{"compound": "Cl⁺ fragment ion production via e⁻ + SiCl2(SH) → SiCl(SH) + Cl⁺ + 2e⁻ in the gas phase", "method": "PBE0-D3(BJ)//ωB97X-D3(BJ)", "remark": "not checked against measurements", "0 K thermochemical limit for the reaction [eV]": 15.94}
{"compound": "the gas-phase dissociative electron attachment e⁻ + Si(NH2)(NMe2)3 → Si(NH2)(NMe2)2 + NMe2⁻", "method": "B2GP-PLYP-D3(BJ)//ωB97X-D3(BJ)", "remark": "not checked against measurements", "0 K thermochemical limit for the reaction [eV]": 3.75}
{"compound": "TaBr⁻ formation by electron attachment to gas-phase TaBr2 with loss of a neutral bromine atom", "method": "r²SCAN-D4//ωB97X-D3(BJ)", "remark": "not checked against measurements; includes a large, rough spin-orbit shift; a ground state's spin is unsure", "0 K thermochemical limit for the reaction [eV]": 3.44}
{"compound": "gas-phase dissociative ionization e⁻ + MeNO2 → CH2NO2⁺ (rearranged) + H + 2 e⁻", "system": "parent molecule: nitromethane", "method": "ωB97M-V//ωB97X-D3(BJ)", "0 K thermochemical limit for the reaction [eV]": 13.46}
{"compound": "gas-phase dissociative electron attachment e⁻ + GaMe2(OH2) → GaMe(OH2)⁻ (as loosely held pieces) + CH3", "method": "B2GP-PLYP-D3(BJ)//ωB97X-D3(BJ)", "remark": "not checked against measurements", "0 K thermochemical limit for the reaction [eV]": 1.46}
{"compound": "the gas-phase dissociative ionization e⁻ + AlMe2(SiCl3) → AlMe2 + SiCl3⁺ + 2 e⁻", "method": "CCSD(T)//ωB97X-D3(BJ)", "remark": "not checked against measurements", "0 K thermochemical limit for the reaction [eV]": 11.07}
{"compound": "F⁺ fragment ion production via e⁻ + PF2Br → PFBr + F⁺ + 2e⁻ in the gas phase", "method": "B2GP-PLYP-D3(BJ)//ωB97X-D3(BJ)", "remark": "not checked against measurements", "0 K thermochemical limit for the reaction [eV]": 22.52}
{"compound": "gas-phase dissociative electron attachment e⁻ + Zn(OH)(hfac) → Zn(hfac) + OH⁻", "system": "hfac: hexafluoroacetylacetonato", "method": "r²SCAN-D4//ωB97X-D3(BJ)", "remark": "not checked against measurements", "0 K thermochemical limit for the reaction [eV]": 2.37}